Simulation summary

formula, space group, case, method, result
CuThNS, R-3m, -, r2SCAN, shear modulus 41 GPa; Young's modulus 112 GPa
Zn₂La₂SbAsO₂, "P4mm, #99", -, HSE06, E_f -1.94 eV/atom
silver zinc gallium sulfide (AgZn₃GaS₅), "P1, #1", (01-1) facet, r2SCAN, γ_surf 0.45 J m-2
Zr3TiSn4O12, R-3, -, r2SCAN, shear modulus 20 GPa; Young's modulus 50 GPa